Crystal, Symmetry, Theory, Remark, Result
orthorhombic Zr2TiV3O2, Imm2, DFT-PBEsol, doubtful: the cell and its end members may not have kept one structure, "E_mix (ref. ZrTi2O and ZrV2O, both Cmmm) 3.894 meV per atom"
rhombohedral Ge3Si11, R3m, PET-OMAD-S (machine-learned potential), -, "lowest zone-center optical phonon frequency (negative if imaginary) 48.06 cm⁻¹; mean κ_lat (T = 300 K) 47.71 W/(m K); 300 K lattice thermal conductivity (LTC) transverse to the c axis 53.37 W/(m K); phonon thermal conductivity along the c-axis at 300 K 36.40 W/(m K); isotopically pure lattice thermal conductivity κ_pure at 300 K, averaged over x, y and z 52.57 W/(m K)"